{"compound": "Hf3Pd2In3", "space_group": "P-62m", "system": "(10-10) surface", "method": "PET-MAD, on structures that it relaxed and DFT didn't", "remark": "on (10−10), C next to Hf and In, O to Hf", "barrier to splitting adsorbed CO by a learned potential, which relaxed the structures [eV]": 1.61, "transition-state energy for splitting CO by a learned potential, which relaxed the structures [eV]": -1.18}